| Formula | Space group | Case | Functional | Result |
|---|---|---|---|---|
| orthorhombic TaGeSi | No. 65 | - | MS0 | DOS near EF (about ±0.2 eV) 0.272 states/eV per atom |
| tetragonal Al₅Rh₄Co | No. 83 | - | WC | DOS near EF (about ±0.2 eV) 0.325 states/eV per atom |
| B2 AlPt | - | - | optB88-vdW | DOS near EF (about ±0.2 eV) 0.342 states/eV per atom; average electron speed at the Fermi level 9.397 10⁵ m/s |
| tetragonal SnCu₄ | No. 87 | +1.6% equibiaxial strain in (001) | HSE06 hybrid DFT | DOS near EF (about ±0.2 eV) 0.193 states/eV per atom; mean in-plane stress (negative in compression) 0.194 GPa |
| orthorhombic Mo₂Ti₂C₃N | No. 65 | - | HSE12s | DOS near EF (about ±0.2 eV) 0.227 states/eV per atom |
| hexagonal Ta₄C₂PS | No. 187 | - | DFT-LDA | DOS near EF (about ±0.2 eV) 0.365 states/eV per atom |
| MoSi2-type AlCr₂ | - | -1.6% equibiaxial strain in (110) | TM | DOS near EF (about ±0.2 eV) 0.812 states/eV per atom; average electron speed at the Fermi level 2.832 10⁵ m/s; strain energy 8.283 meV per atom; mean in-plane stress (negative in compression) -6.943 GPa |
| cubic AlYLaMg | No. 216 | - | AM05 | DOS near EF (about ±0.2 eV) 0.689 states/eV per atom; average electron speed at the Fermi level 2.773 10⁵ m/s |